compound, symmetry, case, functional, remark, result
tetragonal Zr4GaAl, "P4/mcc, #124", -, HSE06, -, density of states N(E) averaged over approximately EF ± 0.4 eV 0.842 states/eV per atom
monoclinic ZrPt6Zn5, "C2/m, #12", "neutral Zn-site vacancy (site 2 of 3), 36-atom cell", PBEsol, -, density of states N(E) averaged over approximately EF ± 0.4 eV 0.266 states/eV per atom
tetragonal CuIn5, "I4/mcm, #140", -, HSE06, -, density of states N(E) averaged over approximately EF ± 0.4 eV 0.318 states/eV per atom
tetragonal PdAl5, "I4/mcm, #140", "neutral N interstitial, 48-atom cell", MN15-L, -, density of states N(E) averaged over approximately EF ± 0.4 eV 0.246 states/eV per atom
orthorhombic LaCu10In, "Pmmm, #47", -, PBEsol, -, density of states N(E) averaged over approximately EF ± 0.4 eV 0.406 states/eV per atom
Sc6ZnTe2, P-62m, "Ti substituting for Sc (12-fold site), 1 in 18", HSE06, -, density of states N(E) averaged over approximately EF ± 0.4 eV 0.712 states/eV per atom
orthorhombic Ru2Cl5Br, "Amm2, #38", "S replacing Cl (site 1 of 3), 1 in 20", r2SCAN+D3(BJ), -, density of states N(E) averaged over approximately EF ± 0.4 eV 0.674 states/eV per atom
TiAl3-type Pd3In, I4/mmm, -, PBEsol, "doubtful: the average over energy may be far from the value at the Fermi level itself, and can even change the other way", density of states N(E) averaged over approximately EF ± 0.4 eV 0.587 states/eV per atom
In6Se3S2, C2/m, "neutral S vacancy, 33-atom cell", HSE06, -, density of states N(E) averaged over approximately EF ± 0.4 eV 0.169 states/eV per atom
hexagonal CaZr3N4, "P63/mmc, #194", "neutral Zr-site vacancy (site 2 of 2), 48-atom cell", r²SCAN, -, density of states N(E) averaged over approximately EF ± 0.4 eV 0.205 states/eV per atom
hexagonal Sc10Ge3Te3, "P-62m, #189", "neutral Sc-site vacancy (next to 2 Ge, 10 Sc and 3 Te), 32-atom cell", PBEsol, -, density of states N(E) averaged over approximately EF ± 0.4 eV 0.878 states/eV per atom
hexagonal TaNbC2, "P-6m2, #187", "N replacing C (next to 3 Nb and 2 Ta), 1 in 16", PBEsol, doubtful, density of states N(E) averaged over approximately EF ± 0.4 eV 0.395 states/eV per atom
orthorhombic Ge2Si3C3, "Amm2, #38", "neutral C-site vacancy (site 2 of 2), 32-atom cell", r²SCAN, -, density of states N(E) averaged over approximately EF ± 0.4 eV 0.140 states/eV per atom
cubic RhCo3N, "Pm-3m, #221", "neutral Co antisite on the Rh site, 40-atom cell", LDA, -, density of states N(E) averaged over approximately EF ± 0.4 eV 1.391 states/eV per atom; electron spin polarization in an energy window around EF -42.88 %; net magnetic moment of the simulation cell (spin only) 43.65 μ_B; maximum local spin moment 1.942 μ_B
trigonal Zr6PtGe2, "P31m, #157", "neutral Pt antisite on the Zr site (4-fold site), 27-atom cell", r²SCAN, -, density of states N(E) averaged over approximately EF ± 0.4 eV 0.812 states/eV per atom
rhombohedral Hf3Zr2CN4, "R3m, #160", "neutral Hf-site vacancy (site 2 of 3), 30-atom cell", MS0, -, density of states N(E) averaged over approximately EF ± 0.4 eV 0.229 states/eV per atom
VMo2NbO8, Cmmm, "neutral Mo vacancy, 24-atom cell", r2SCAN+D3(BJ), not the ground state, density of states N(E) averaged over approximately EF ± 0.4 eV 0.288 states/eV per atom; electron spin polarization in an energy window around EF 53.18 %; net magnetic moment of the simulation cell (spin only) 3.998 μ_B; maximum local spin moment 1.504 μ_B
trigonal VSn3S4Te4, "P3m1, #156", "P replacing S (site 4 of 4), 1 in 12", BEEF-vdW, "doubtful: the cells may differ in a second way, such as a distortion that only some of them made, so their differences needn't come from the stated change", density of states N(E) averaged over approximately EF ± 0.4 eV 0.537 states/eV per atom; electron spin polarization in an energy window around EF 24.29 %; net magnetic moment of the simulation cell (spin only) 3.626 μ_B; maximum local spin moment 1.451 μ_B
orthorhombic TiAl2, "Cmmm, #65", "Na replacing Ti, 1 in 12", PBEsol, -, density of states N(E) averaged over approximately EF ± 0.4 eV 0.501 states/eV per atom
C40 tantalum disilicide, -, -, HSE06, -, density of states N(E) averaged over approximately EF ± 0.4 eV 0.239 states/eV per atom
Zr3AlC2 MAX phase, -, "Ta replacing Zr (3-fold site), 1 in 24", HSE06, -, density of states N(E) averaged over approximately EF ± 0.4 eV 0.214 states/eV per atom
trigonal Ni4Ag3In3, "P-3m1, #164", "neutral Ag-site vacancy (11-fold site), 30-atom cell", TM, -, density of states N(E) averaged over approximately EF ± 0.4 eV 0.616 states/eV per atom
trigonal Ba3YFe2O9, "P-3m1, #164", "neutral Ba-site vacancy (site 2 of 2), 30-atom cell", r²SCAN, -, density of states N(E) averaged over approximately EF ± 0.4 eV 0.197 states/eV per atom; electron spin polarization in an energy window around EF -11.04 %; net magnetic moment of the simulation cell (spin only) 12.14 μ_B; maximum local spin moment 2.527 μ_B
tetragonal HfTiV2Ge2, "I4mm, #107", "Ta replacing vanadium, 1 in 10", PBEsol, -, density of states N(E) averaged over approximately EF ± 0.4 eV 0.592 states/eV per atom
Zr4IrGa, P4/mcc, -, PBEsol, -, density of states N(E) averaged over approximately EF ± 0.4 eV 1.191 states/eV per atom
cubic K2RuBr6, "Fm-3m, #225", "S replacing Br, 1 in 24", r²SCAN, "doubtful: the cells may be in different spin or electronic states, so their differences needn't come from the stated change", density of states N(E) averaged over approximately EF ± 0.4 eV 0.302 states/eV per atom
Pd4CuIn3, P4/mmm, -, PBEsol, -, density of states N(E) averaged over approximately EF ± 0.4 eV 0.333 states/eV per atom
orthorhombic Ni4Cu3Al, "Pmm2, #25", "neutral Ni antisite on the Cu site (site 2 of 3), 32-atom cell", r2SCAN+rVV10, -, density of states N(E) averaged over approximately EF ± 0.4 eV 0.809 states/eV per atom
tetragonal Ti3NbRu4, "P4/mmm, #123", "neutral Ti-site vacancy (site 1 of 2), 32-atom cell", PBEsol, doubtful, density of states N(E) averaged over approximately EF ± 0.4 eV 0.401 states/eV per atom
cubic Ac2VAlO6, "Fm-3m, #225", "Cd replacing Al, 1 in 4", PBEsol, -, density of states N(E) averaged over approximately EF ± 0.4 eV 0.308 states/eV per atom; electron spin polarization in an energy window around EF 99.89 %; net magnetic moment of the simulation cell (spin only) 7 μ_B; maximum local spin moment 1.623 μ_B
Ti3SiN2, P63/mmc, "Ge substituting for Si, 1 in 8", r²SCAN, -, density of states N(E) averaged over approximately EF ± 0.4 eV 0.383 states/eV per atom
hexagonal Y5Sb3, "P63/mcm, #193", "In replacing Sb, 1 in 12", r²SCAN, -, density of states N(E) averaged over approximately EF ± 0.4 eV 0.721 states/eV per atom